| Formula | Space group | Case | Theory | Remark | Energy of formation [eV/atom] |
|---|---|---|---|---|---|
| CdHg3Se2S2 | Cmm2, No. 35 | - | r2SCAN+D4 | doubtful: it includes the strain energy of another functional's geometry | -0.36 |
| CaZnAs | C2/m, No. 12 | - | SG4 | doubtful: it includes the strain energy of another functional's geometry | -0.71 |
| YAgAl4Ge2 | R-3m | - | SevenNet-0 (machine-learned potential) | - | -0.28 |
| HfTeSe4 | P2/m | sheet, 1 layer | DFT (LDA) | doubtful: it includes the strain energy of another functional's geometry | -0.58 |
| LaPdGe2Si | I4mm, No. 107 | - | PET-OMAD-S (machine-learned potential) | - | -0.74 |
| Ti2VSi6 | C222 | - | hybrid DFT (HSE06) | doubtful: it includes the strain energy of another functional's geometry | -0.55 |
| Pd6NiSn | P4/mmm, No. 123 | - | DFT (r2SCAN) | - | -0.20 |
| In4AlGaP2Bi4 | C222, No. 21 | - | DFT (PBEsol) | - | 0.03 |
| SrZnO2 | Cmcm | - | DFT (PBEsol) | - | -2.15 |
| SnHg3Se4 | Pmn21, No. 31 | - | DFT (r2SCAN) | - | -0.20 |
| La5CS4 | I4/m, No. 87 | - | optB88-vdW | doubtful: it includes the strain energy of another functional's geometry | -1.95 |
| Pt4Pd5Zn4 | I4/m, No. 87 | - | PET-OMat-S (machine-learned potential) | - | -0.39 |